Calculated properties

[ωB97X-D3(BJ)] the gas-phase ligand exchange NiCl2 + Ga(CH3)3 → Ni(CH3)Cl + Ga(CH3)2Cl: r(Ni–Cl) of the reacting bond in the first reactant = 2.07 angstrom, BO_Mayer(Ni–Cl) of the reacting bond in reactant 1 = 1.15, first reactant's Hirshfeld charge on nickel = 0.41 e, bond distance d(Ga–C) (reactant 2, reacting bond) = 1.97 angstrom, Mayer's bond order for the reacting gallium-carbon bond in the second-listed reactant = 1.03, Hirshfeld charge on Ga in the second reactant = 0.52 e
[HSE06 (relaxed in HSE06) + transition-state theory with r2SCAN prefactors] interstitial H in amorphous In-Hf-Zn-O with an In:Hf:Zn atomic ratio of 3:1:2, simulation cell of 145 atoms, sample ID 1 (remark: a learned potential made the glass; the activation energy is too high, to judge by measurements on In-Ga-Zn oxides): log D (base 10, D in cm²/s) at 100 °C with EF pinned at the CBM and trapping in the -1 charge state = -17.2, log D (base 10, D in cm²/s) at 200 °C with EF pinned at the CBM and trapping in the -1 charge state = -14.0, log D (base 10, D in cm²/s) at 300 °C with EF pinned at the CBM and trapping in the -1 charge state = -11.9, log D (base 10, D in cm²/s) at 400 °C with EF pinned at the CBM and trapping in the -1 charge state = -10.4